| formula | symmetry | theory | result |
|---|---|---|---|
| MnGeOTe | P2$_1$/m | DFT-r2SCAN | m$_e$* at 4° from the (100) plane normal 0.32 m0; effective electron mass in the b direction 0.96 m0; electron effective mass m$_e$* at 4° from c 1.7 m0 |
| Cu2AgAu | P4/mmm | DFT-r2SCAN | mean Bader atomic volume of copper 11.7 Å^3; mean Bader atomic volume of silver 15.6 Å^3; mean Bader atomic volume of gold 18.8 Å^3 |
| C10H8CdN6S2 | Cmce | r²SCAN+rVV10 | rate of change of the band gap with pressure -186 meV/GPa; calculated dE_g/d ln V 2.64 eV; calculated derivative of the smallest direct gap with respect to ln V 2.74 eV; bulk modulus (K) 14.2 GPa |
| In$_4$AuBa$_5$ | P4/mmm | DFT-r2SCAN | absorption cross section per unit volume of a small sphere in water from 400 to 700 nm 36 μm²/μm³; absorption cross section per unit volume of a small sphere in water from 700 to 1350 nm 7.2 μm²/μm³ |
| Mg$_2$CuO$_3$ | C2/m | DFT-HSE06 | calculated lowest direct bandgap 3.60 eV |
| Ac$_4$N$_2$Te$_2$Se | C2/m | r²SCAN+rVV10 | valence-band separation E$_{v1}$ − E$_{v2}$ 0.31 eV |
| Pt$_2$YGe$_2$ | P4/nmm | DFT-r2SCAN | electronic density of states N(E$_F$) with SO coupling 0.50 per eV per atom |
| Au$_4$Ta | I4/mmm | DFT-r2SCAN | Ta 5d electron count per atom (filled states) 4.1; barycentre of the filled part of the Ta 5d band referenced to the Fermi energy -2.67 eV; Au 5d electron count per atom (filled states) 9.7; barycentre of the filled part of the Au 5d band referenced to the Fermi energy -4.66 eV |